When Mg_In–P_In in zinc blende InP in F-43m, No. 216 (defect charge +1, Cs point symmetry) is calculated with r2SCAN (remark: further local modes may be missing), the interatomic distance d_P–P from the defect P, averaged over 4 adjacent P atoms (single-k-point calculation, 64-site supercell) is 2.259 Å, the ⟨d(Mg–P)⟩ (defect Mg, 3 neighbors, 64-site cell, 1 k-point) is 2.514 Å and the net integrated spin magnetization is 0 μB.